{"formula": "MgO", "sg": "Fm-3m", "case": "Nb on Mg's site, net spin 0 μB at charge +3 and 1 μB at charge +2", "xc": "DD-r2SCAN", "remark": "such values missed their lab check", "Eem^vert (e⁻ capture, initial q = +3) [eV]": 3.74, "E_abs for electron photoemission to the conduction band from q = +2 (vertical) [eV]": 6.44, "photon energy of vertical emission on hole capture at charge +2, if radiative [eV]": 2.18, "vertical absorption energy for exciting a valence band electron to the defect at charge +3 [eV]": 4.88}
{"formula": "a-HfSiO4", "case": "reaction Si-O + NH3 → Si-NH2 + H-O of one molecule with one Si-O bond, one representative bond, r = 1.59 Å, attacked atom Si (neighbors O ×4), leaving atom O (neighbors Si ×1, Hf ×1, bond angle 157°)", "xc": "transition-state theory on r2SCAN+rVV10", "remark": "not checked against measurements; a learned potential made the glass; other bonds change too; may be several orders of magnitude too high; the search is unsure in glasses with a metal; the attacked bond doesn't fully break; a higher saddle may lie on the way; no tunnelling or back reaction", "log10(r/s⁻¹) for the per-bond rate r at 25 °C and an equilibrium gas pressure of 1 bar": -40.6}
{"formula": "α-cristobalite SiO2(101) with 4.9 single silanols per nm²", "case": "band of the Si-O stretch of O bonded to Hf and Si (mixed with the Hf-O stretch of O bonded to Hf and Si; one mode per cell) at the reacting site after the step O-H* + HfCp(NMe2)3 → O-Hf(C5H5)(NMe2)2* + HNMe2, 1.6 nm² cell", "xc": "r2SCAN+rVV10", "remark": "the product may have lower forms", "bond length averaged over the stretching bonds [Å]": 1.598, "longitudinal Cartesian force constant between the bonded atoms [eV/Å²]": 27.9, "proportion of the band due to the named motion [%]": 74}
{"formula": "the reaction SiI3CH3* → CH3* + SiI3* on Si-terminated hexagonal MoSi2(10-11)", "xc": "harmonic transition-state theory on optB88-vdW//rev-vdW-DF2", "remark": "the same calculation in rev-vdW-DF2 missed its lab check on barriers", "log10(kf/s⁻¹) at 200 °C": -3.8, "log10(kf/s⁻¹) at 300 °C": -0.9, "log10(kf/s⁻¹) at 400 °C": 1.2, "log10 of the reaction probability per gas-surface collision at 300 °C": -11.4}
{"formula": "aqueous cleavage of the Si-O bond of Si(CH3)3-OSi(OH)3 (a cluster model of a silylated oxide or low-k film) by H3PO4 with H3O⁺", "case": "extra explicit H2O: 3, etchant: 1 mol/L, preassociated, pathway: direct, no adduct", "xc": "PBE0-D3(BJ)/SMD//B3LYP-D4", "remark": "this method missed its lab check", "ΔG of the reactant complex vs. separated reactants (25 °C) [kJ mol⁻¹]": 20.3, "free energy of the product complex with respect to the isolated reactants at 25 °C [kJ mol⁻¹]": 7.9}
{"formula": "CaO in the rock-salt structure with Ba occupying 8 of the 16 Ca sites in the cell", "case": "single stress-free SQS cell, P1", "xc": "DD-PBE0 on r2SCAN+rVV10 geometries", "remark": "not checked against measurements", "computed energy band gap [eV]": 4.53}
{"formula": "monoclinic HfO2", "sg": "P21/c", "case": "C on O's site next to Ti on Hf's site, charge -1, spin 1/2, on the O site with 4 Hf at a mean 2.20 Å, about C1 symmetry, nucleus: O with 3 Hf at 2.11 to 2.18 Å and 1 Ti at 2.31 Å, 2.55 Å from the atom with the most spin", "xc": "HSE06", "remark": "this charge is never the stable one", "isotropic ¹⁷O HFCC [MHz]": -28.3, "¹⁷O dipolar hyperfine coupling T (A∥ = a_iso + 2T) [MHz]": -10.2, "electric quadrupole interaction constant eQV_zz/h of O-17 [MHz]": -1.22, "asymmetry parameter η": 0.33, "Voronoi spin population of the atom [electrons]": 0.063, "integrated s spin density inside the atomic PAW sphere [electrons]": 0.004}
{"formula": "interstitially dissolved F in the subsurface region of RuAl(110) terminated by Al and Ru", "case": "8 F* per cell, areal density 10.5 nm⁻², weakest-binding one moved to its minimum-energy site 2.15–4.3 Å under the surface, other F* staying adsorbed", "xc": "BEEF-vdW on rescaled rev-vdW-DF2 geometries", "remark": "the same calculation in rev-vdW-DF2 missed its lab check on pure metals; metastable, as a structure with a displaced host atom lies over 1 eV lower; reference state: metastable, as a structure with a displaced host atom lies over 1 eV lower", "E − E(F on surface) [eV]": 3.37}
{"formula": "3C-CSi", "case": "substitutional Cu on the Si site (Cu_Si), 1 × 10^20 defects per cm^3, each with charge -1 and 2 unpaired electrons, no phonon scattering by free carriers", "xc": "HSE06 (partly with r2SCAN force constants) + T-matrix and Boltzmann transport", "remark": "the same calculation in r2SCAN missed its lab check on dopants that give free carriers; the defect's scattering is probably a little low; leaves out scattering by the defect's spin or reorientation; may not be converged in the phonon mesh; rough, as its electronic state depends on the k-points", "relative decrease in lattice thermal conductivity κL at 300 K [%]": 73, "Δ(1/κ) at 300 K [m K/kW]": 5.0}
{"formula": "hexagonal La2O3", "sg": "P-3m1", "case": "Ge–Si complex (Ge_La–Si_La), charge +1, spin 1/2, about C1 symmetry, nucleus: Ge with 3 O at 1.80 to 1.87 Å, part of the defect and with the most spin", "xc": "HSE06", "remark": "this charge is never the stable one; the isotropic part lacks core polarization", "⁷³Ge A-tensor principal component with the smallest absolute value [MHz]": -592, "⁷³Ge A-tensor principal component (second largest in magnitude) [MHz]": -593, "germanium-73 hyperfine interaction along the principal axis of strongest coupling [MHz]": -651}
{"formula": "wurtzite AlN", "case": "Mg–Zr complex (Mg_Al–Zr_Al), ground-state structure at each charge state q", "xc": "r²SCAN", "remark": "not checked against measurements", "minimum principal component of the elastic dipole tensor for q = 0 (positive = expansive) [eV]": 10.6, "intermediate principal elastic dipole component, charge 0 (sign convention: positive = expansive) [eV]": 19.7, "maximum eigenvalue of the elastic dipole tensor Pij for q = 0 (positive = expansive) [eV]": 21.0}
{"formula": "tetragonal PbTiO3", "sg": "P4mm", "case": "interstitial Ag", "xc": "r2SCAN with HSE06 band edges", "remark": "a lower state may be missing", "ZPL (e⁻ capture at q = +3) [eV]": 2.38, "reorganisation energy λ for electron capture by a centre of charge +3 [eV]": 0.95, "mean phonon energy Eph for capture of an electron by the +3 charge state [meV]": 71, "lower limit of the Huang-Rhys parameter for electron capture at q = +3": 13.4, "classical barrier for nonradiative electron capture in the +3 charge state [eV]": 0.53, "300 K emission peak width (FWHM) for capture of a CBM electron by the +3 charge state [eV]": 0.65}
{"formula": "tetragonal (P42/nmc) ZrO2:Sc with Sc at a cation-site fraction of 12.5% and compensating V_O at an O-site fraction of 3.12%", "case": "lattice-matched to the polar phase's (111) plane under +2% biaxial strain, own minimum-energy orientation, cation disorder from a single Zr28Sc4O62 SQS", "xc": "PBEsol", "remark": "not checked against measurements; the tetragonal cell is distorted, and is tetragonal only on average", "pseudocubic lattice parameter, shortest axis [Å]": 5.093, "intermediate axis length of the pseudocubic unit cell [Å]": 5.116, "max(apc, bpc, cpc) [Å]": 5.185}
{"formula": "β-Ga2O3", "case": "Be–Ca complex (Be_Ga–Ca_Ga), charge 0, at a 6-fold site of Ga and a 4-fold site of Ga, C1 symmetry, atom: the defect's Be, with 4 O as neighbours", "xc": "r²SCAN", "Einstein frequency along the stiffest axis (all other atoms fixed) [cm⁻¹]": 803, "middle principal Einstein frequency of the atom with the rest of the lattice held fixed [cm⁻¹]": 749, "ν̃_E (softest axis, all other atoms fixed) [cm⁻¹]": 461}
{"formula": "CrSi2", "sg": "P6_222", "case": "C40 structure, uniaxial tension along [10-10], all other stress components relaxed", "xc": "r²SCAN", "lateral strain ε_lat normal to the plane containing the load axis and [-12-10] at 15% longitudinal tensile strain [%]": -3.2, "lateral strain ε_lat normal to the plane containing the load axis and [-12-10] at 16.2% longitudinal tensile strain [%]": -3.5, "lateral strain ε_lat normal to the plane containing the load axis and [-12-10] at 17.5% longitudinal tensile strain [%]": -3.9}
{"formula": "corundum (Al2O3)", "case": "Ga–N complex (Ga_Al–N_O), charge 0, spin 1/2, about C1 symmetry, nucleus: N with 1 Ga at 1.89 Å and 3 Al at 1.89 to 2.03 Å, part of the defect and with the most spin", "xc": "r2SCAN on HSE06 geometries", "¹⁴N nuclear quadrupole coupling constant [MHz]": 5.75, "Voronoi spin population of the atom [electrons]": 0.797}